| Formula | Symmetry | Case | Theory | Calculated smallest direct gap [eV] |
|---|---|---|---|---|
| palmierite-type K₂PbMo₂O₈ | - | - | HSE06 hybrid DFT | 4.547 |
| Al₆N₅As | R3, No. 146 | ε_biax = -0.5% in the (0001) plane | DD-RSH-CAM | 3.572 |